First-principles data

Compound	Space group	System	Theory	Remark	ΔEf [eV]
monoclinic ordered Sn₁.₅Ge₁.₅N₄	Pm	neutral missing nitrogen atom (V_N) (site 5 of 8), 28-site supercell, all Δμ = 0 relative to the elemental phases	PET-OMat-S+D3(BJ) (machine-learned potential)	-	2.3
3C-silicon carbide	-	neutral missing carbon atom (V_C), supercell of 54 atoms, under carbon-rich conditions	PET-OMat-S (machine-learned potential)	-	3.5
trigonal Cu₆S₅Se	P3m1	neutral missing copper atom (V_Cu) (site 1 of 6), 36-site supercell, all Δμ = 0 relative to the elemental phases	GGA-PBEsol	-	0.8
orthorhombic gallium niobate (GaNbO₄)	Pmc2₁	neutral missing gallium atom (V_Ga), 24-site supercell, all Δμ = 0 relative to the elemental phases	GGA-PBE	doubtful: it includes the strain energy of another functional's geometry	5.4
CaF2-type cobalt disilicide	-	neutral silicon interstitial (Siᵢ), supercell of 48 atoms, under cobalt-rich conditions	LDA	doubtful	2.3
monoclinic ordered Ga₀.₅Al₀.₅As₀.₅Sb₀.₅	Pm	neutral aluminum-on-arsenic antisite defect (Al_As) (site 1 of 4), 32-site supercell, all Δμ = 0 relative to the elemental phases	GGA-PBEsol	-	2.6
ilmenite-type zinc metagermanate	R-3	neutral zinc-on-germanium antisite defect (Zn_Ge), 40-site supercell, all Δμ = 0 relative to the elemental phases	r²SCAN	-	4.3
B1 yttrium monosulfide	-	neutral interstitial nitrogen (Nᵢ), supercell of 32 atoms, under yttrium-rich conditions	GGA-PBE	doubtful	-0.4
PbCdBr4	P2/m	neutral Cd-on-Pb antisite, 24-atom cell, from the pure elements	LDA	doubtful: it includes the strain energy of another functional's geometry	0.2
Si2CGe	P-4m2	neutral Ge-on-Si antisite, under -1% of biaxial strain in the (001) plane (on the ordered crystal's own axes), 32-atom cell, from the pure elements	PET-OMat-S (machine-learned potential)	-	0.5
rhombohedral N₈Si₃Zr₃	R3	neutral missing nitrogen atom (V_N) (next to 3 Si), 28-site supercell, all Δμ = 0 relative to the elemental phases	GGA-PBEsol	-	4.6
HfZrTiN3	P3m1	neutral Hf vacancy, 24-atom cell, from the pure elements	PET-OMAD-S (machine-learned potential)	-	3.3
Sn2S3Se	Cm	neutral S-on-Se antisite (site 2 of 2), 24-atom cell, from the pure elements	rev-vdW-DF2	-	-0.3
rhombohedral CN₃NbTi₃	R3m	neutral missing titanium atom (V_Ti) (site 3 of 3), 32-site supercell, all Δμ = 0 relative to the elemental phases	PET-OMAD-S (machine-learned potential)	-	4.0
hexagonal CN₂Nb₃	P-6m2	neutral missing niobium atom (V_Nb) (next to 3 C and 3 N), 24-site supercell, all Δμ = 0 relative to the elemental phases	r²SCAN	-	4.2
rhombohedral ordered Cd₀.₄Zn₀.₆S₀.₈Se₀.₂	R3m	neutral selenium interstitial (Seᵢ), 40-site supercell, all Δμ = 0 relative to the elemental phases	r2SCAN+D4	-	2.0
monoclinic ordered Ta₀.₅Nb₀.₅Al₃	C2/m	neutral missing aluminum atom (V_Al) (next to 8 Al, 3 Nb and 1 Ta), 24-site supercell, all Δμ = 0 relative to the elemental phases	PET-MAD-S 1.6 (machine-learned potential)	-	2.3
trigonal C₂Nb₂TaW	P3m1	neutral missing carbon atom (V_C) (next to 3 Nb and 3 Ta), 24-site supercell, all Δμ = 0 relative to the elemental phases	GGA-PBE	-	2.9
monoclinic ordered Sn₀.₅Ge₁.₅SiN₄	Pm	neutral missing nitrogen atom (V_N) (site 5 of 8), 28-site supercell, all Δμ = 0 relative to the elemental phases	PET-OMat-S (machine-learned potential)	-	4.7
luzonite-type In₀.₂₅Ga₀.₇₅As	-	neutral missing arsenic atom (V_As), 32-site supercell, all Δμ = 0 relative to the elemental phases	r²SCAN	-	3.2
Ba2SrTi3O9	P4mm	neutral Ba vacancy (site 1 of 2), 30-atom cell, from the pure elements	AM05	doubtful: it includes the strain energy of another functional's geometry	9.2
Sc2Ga2SiO8	C2/m	neutral Li interstitial, 39-atom cell, from the pure elements	SevenNet-l3i5+D3(BJ) (machine-learned potential)	-	-1.9
rhombohedral C₂PbSi	R3m	neutral lead-on-silicon antisite defect (Pb_Si), -1% biaxial strain in the (0001) plane of the ordered structure, 28-atom supercell, referenced to the pure elements	PBE+D3(BJ)	doubtful: it includes the strain energy of another functional's geometry	2.6
trigonal ordered CuIn₀.₅Ga₀.₅O₂	P-3m1	neutral missing oxygen atom (V_O) (next to 1 Cu), 32-site supercell, all Δμ = 0 relative to the elemental phases	PBE+D4	doubtful: it includes the strain energy of another functional's geometry	3.4
orthorhombic Al₁₂MoNbTi₂	Pmmm	neutral molybdenum-on-aluminum antisite defect (Mo_Al) (site 6 of 6), 32-site supercell, all Δμ = 0 relative to the elemental phases	GGA-PBEsol	-	1.6
trigonal Ga₂N₃Sc	P3m1	neutral interstitial lithium (Liᵢ), 48-site supercell, all Δμ = 0 relative to the elemental phases	LDA	-	1.4
hexagonal Ni₃SiW₂	P6₃/mmc	neutral missing tungsten atom (V_W), 36-site supercell, all Δμ = 0 relative to the elemental phases	GGA-PBE	-	2.8
Ga6P3Sb2As	P1	neutral As-on-Sb antisite, 48-atom cell, from the pure elements	r2SCAN+D3(BJ)	doubtful: it includes the strain energy of another functional's geometry	-0.6
monoclinic ordered MgGe₀.₅Si₀.₅N₂	Pc	neutral germanium-on-silicon antisite defect (Ge_Si), 32-site supercell, all Δμ = 0 relative to the elemental phases	MACE-MPA-0+D3(BJ) (machine-learned potential)	-	2.6
WMo3N4	P-3m1	neutral Mo-on-W antisite, 32-atom cell, from the pure elements	MACE-MPA-0 (machine-learned potential)	-	-0.2
hexagonal NbTe₄W	P-6m2	neutral niobium interstitial (Nbᵢ), 24-site supercell, all Δμ = 0 relative to the elemental phases	LDA	doubtful: it includes the strain energy of another functional's geometry	0.7
MoSi2	Fmmm	neutral Si-on-Mo antisite, under +0.75% of biaxial strain in the (110) plane, 27-atom cell, Si-rich	MACE-MPA-0 (machine-learned potential)	-	2.9